L12 ZrPt₃ (No. 221), ε_biax = +1.5% in the (001) plane, all other strains zero by DFT-LDA (remark: without LO-TO splitting) -> highest Γ-point phonon frequency 175 cm^-1
open-framework silicon (Si24), ε_biax = -0.5% in the (010) plane by DFT-LDA (remark: without LO-TO splitting) -> highest Γ-point phonon frequency 538 cm^-1 [experiment: unstrained Si (Fd-3m): highest zone-centre phonon = 520 cm⁻¹ (Raman scattering)]
Ca-Pd-Zn compound Ca₄PdZn (No. 123) by GGA-PBEsol (remark: without LO-TO splitting) -> highest Γ-point phonon frequency 207 cm^-1
Mo-Co-Al compound Mo₃Co₃Al₂ (No. 155) by r2SCAN meta-GGA (remark: without LO-TO splitting) -> highest Γ-point phonon frequency 337 cm^-1